Formula; Space group; Functional; Result
Ta6Fe7; R-3m; optB86b-vdW; "density of states within about 0.4 eV of the Fermi energy 1.105 states/eV per atom; spin polarization near the Fermi level -8.44 %; largest atomic spin magnetic moment 1.252 μB"
ordered NbAs0.25P0.75; No. 25; r2SCAN meta-GGA; density of states within about 0.4 eV of the Fermi energy 0.238 states/eV per atom